With r²SCAN, we obtain for Sr₄Mg₃ (I4/mmm) a smallest magnesium–magnesium separation d_min of 3.23 angstrom and a Sr–Mg nearest-neighbor distance of 3.60 angstrom.

Calculations on BiHfSbO₆ (P-31c) with r²SCAN yield a Sb–O nearest-neighbor distance of 1.99 angstrom, a Hf–O nearest-neighbor distance of 2.09 angstrom and a Bi–O nearest-neighbor distance of 2.40 angstrom.